DD-PBE0 on HSE06 geometries predicts that F on O's site next to Li on Ga's site in β-Ga2O3 in C2/m (charge +1, spin 1, on the Ga site with 4 O at a mean 1.84 Å and the O site with 3 Ga at a mean 1.91 Å, about Cs symmetry, nucleus: Ga with 6 O at 1.93 to 2.07 Å, 2.01 Å from the atom with the most spin, mean of 2 alike) has a ∫(ρ↑ − ρ↓) dV over the atom's Voronoi cell of -0.006 electrons.
r2SCAN-D4//ωB97X-D3(BJ) gives gaseous Fe(acac)3 (name: tris(acetylacetonato)iron) (remark: not checked against measurements; a ground state's spin is unsure) an adiabatic ionisation potential (AIP) of 6.42 eV.
r2SCAN with a full core hole gives an O atom (neighbours In at 2.07 Å (which has 4 O), Zn at 2.08 Å (4 O), In at 2.16 Å (6 O), In at 2.21 Å (6 O)) in amorphous phase of In-Ga-Zn-O with 3:1:1 cation stoichiometry (sample 7, generated by quenching, no defect introduced, smeared by 1 eV, energy axis anchored to the peak position measured for ZnO) (remark: not checked against measurements; a learned potential made the glass) a σ_peak (O K-edge absorption, 1st of 2 peaks) of 1.08 Mb and an oxygen K-edge photoabsorption cross section at peak 2 of 2 of 0.67 Mb.
PBE0-D3(BJ)/SMD//B3LYP-D4 gives the reaction in which Br2 in water oxidizes the cadmium–tellurium bond of the CdTe model cluster Cd(OH)(H2O)2-TeH (3 extra explicit H2O, [etchant] = 1 M, multistep oxidation pathway) (remark: this method missed its lab check; no saddle was found, so a constrained structure stands in for it; in ωB97M-V/SMD it lies below a neighboring minimum, so is no barrier from that side; a structure keeps a stray imaginary mode; includes the metal's uptake of water; the metal may hold too few waters) a free energy of the Br–Br cleavage transition state TS2 at 25 °C relative to the reactants at infinite separation of -96.2 kJ/mol.
HSE06 on r2SCAN geometries predicts that InP in P63mc, #186 (wurtzite-type, sheared along [1-100] on (0001) with the remaining stresses relaxed to zero) (remark: on a coarse k-mesh that may miss the band edges) has a band gap at the r2SCAN maximum stress of 0.69 eV.
rev-vdW-DF2 gives AlH(CH3)2 adsorbed on the Br-precovered (8.6 nm⁻²), Al/Sc-terminated Al3Sc(111) surface (lateral cell area: 1.16 nm²) an adsorbate net charge from Bader charge analysis of 0.02 e, a work function change upon adsorption, ΔΦ of -0.02 eV and a highest unscaled harmonic adsorbate frequency ω_max of 3043 cm^-1.
PBEsol on HSE06 geometries gives the point defect W_C in diamond (C) (charge 0, spin 1, about Td symmetry, nucleus: C with 4 C at 1.54 to 1.56 Å, 2.96 Å from the atom with the most spin, mean of 12 alike) an A_iso(¹³C) of 0.62 MHz, an anisotropic ¹³C HFC A_aniso (A∥ = A_iso + 2A_aniso) of 0.62 MHz and a ∫(ρ↑ − ρ↓) dV over the atom's Voronoi cell of 0.005 electrons.
r2SCAN+rVV10 gives wurtzite ZnO doped with Ge (2.08% of cation sites), charge-compensated by cation vacancies (2.08% of cation sites) (unstressed, one Zn46GeO48 SQS, uniform polarity inversion across the flat-layer hexagonal state) a mean anion–cation relative displacement of 1.249 angstrom and an anion effective charge Z_eff averaged over its displacement of -1.99 e.
RPBE gives Au/Al(111) (single adatom, 3% biaxial tensile strain) (remark: not checked against measurements) a lowest-barrier direction's hop activation energy of 0.110 eV and a surface exchange barrier of 0.343 eV.
DD-r2SCAN predicts that Al on Si's site next to Si on N's site in β-Si3N4 in P63/m (on the N site with 3 Si neighbours at a mean 1.73 Å, net spin 0 μB at charge +2 and 1 μB at charge +1) (remark: it has rearranged away from the named sites; one charge is never the lowest (negative U)) has a mass-weighted displacement ΔQ between charge states +2 and +1 of 4.47 amu^½ Å and a maximum displacement of any atom between the q = +2 and q = +1 geometries of 0.55 angstrom.
rev-vdW-DF2 gives WF6_ads + AlH2_ads → WF5_ads + AlH2F_ads over W(110) (remark: this method missed its lab check; an adsorbed state has a lower form, perhaps behind a barrier; the path may rise further; only an estimate, as no saddle converged) an activation barrier from reactants adsorbed at infinite separation of 0.98 eV.
DFT (PBEsol) gives the band of the antisymmetric N-C stretch of CH3 bonded to N (mixed with the rock of CH3 bonded to N; one mode per cell) at the reacting site before the step O-H* + O-SiMe2(NMe2)* → (O)2SiMe2* + HNMe2 (earlier: SiMe2(NMe2)2 binds at O-H and loses NMe2 as HNMe2) on InGaZnO4 (amorphous, surface OH: 6.9 nm⁻²) (A_cell = 1.2 nm²) (remark: one small patch, and a learned potential made the glass) an average bond length for the stretching mode of 1.465 angstrom.
B3LYP-D4/C-PCM gives the intermediate in the aqueous cleavage of the Si-N bond of Si(CH2SiH3)(OH)2-NHSiH3 (a cluster model of SiCN) by two HF (3 further explicit waters, etchant at 1 mol/L, its parts already together, associative path; at this point: adduct) a length of the Si–N bond to the leaving group of 2.105 angstrom, a Si–F distance to the incoming group of 1.701 angstrom and an angle of the new bond relative to the bond to the leaving group of 174 °.
hybrid DFT (HSE06) gives a Zr atom (bonded to 6 O at 2.03 to 2.49 Å and 1 N at 2.06 Å; bonded to the added N; 1.4 Å into the orthorhombic Hf0.5Zr0.5O2 from the interface) at an O vacancy with added N (charge -1; 0.3 Å into the orthorhombic Hf0.5Zr0.5O2 from the interface) in a stack of orthorhombic Hf0.5Zr0.5O2(100) slab supported on non-crystalline SiO2 (remark: one small model of the interface; the alloy is an ordered stand-in) a Zr IAO charge (ground state) of 1.56 e.
HSE06-D3(BJ)//r2SCAN+rVV10 predicts that the reaction Pb* + 2 F* + TMEDA(g) → Pb vacancy + PbF2(TMEDA)(g) (TMEDA = tetramethylethylenediamine) at a top Pb atom (originally bonded to 7 F) on β-PbF2(111) (1.35 nm² cell) (remark: not checked against measurements; the vacancy's form may be peculiar to r2SCAN+rVV10) has an overall energy of reaction per atom etched of 1.85 eV.
ωB97X-D3(BJ) predicts that the GeH3Cl + SiH4 → GeH4 + SiH3Cl ligand-exchange transition state in the gas phase (singlet pathway) has a d(Ge–Cl) of the breaking bond of 2.57 angstrom, a Ge–Cl Mayer BO (bond being broken) of 0.44, a d(Si–H) of the breaking bond of 1.59 angstrom, a Si–H Mayer BO (bond being broken) of 0.53, a Ge···H separation in the nascent bond of 1.73 angstrom and a forming-bond Ge-H Mayer BO of 0.40.